Computed values

DFT (PBEsol) run on Be2W [Fd-3m] finished: magnetic moment per atom = 0.00 μB per atom
hybrid DFT (HSE06) run on SrBrCl [P-62m] finished: calculated Eg = 5.63 eV
r²SCAN with spin-orbit coupling run on hafnium disulphide [Fd-3m] finished: valley splitting energy at the top of the valence band with the r2SCAN meta-GGA = 0.000 meV
DFT (r2SCAN) run on GaIrTi [P-62m] finished: formation enthalpy = -0.86 eV/atom